First-principles data

We ran DFT-HSE06 on N_O near the a-Al2O3/a-InGaZn4O7 interface (at a depth of 0.0 Å in amorphous Al2O3 from interface 1, with 2 Al and 2 Zn nearest neighbors) (remark: one site in one model; a metastable level; this method missed its lab check; includes rebonding) and found that its energy of the vertical 0 → -1 charge transition level measured from the valence band edge of amorphous InGaZn4O7 is 2.87 eV, its relaxation energy after the vertical transition from charge 0 to -1 is 1.48 eV, its energy of the vertical -1 → 0 charge transition level measured from the valence band edge of amorphous InGaZn4O7 is 0.15 eV, its relaxation energy after the vertical transition from charge -1 to 0 is 1.24 eV and its ΔQ (0/-1) is 6.2 amu^½ Å.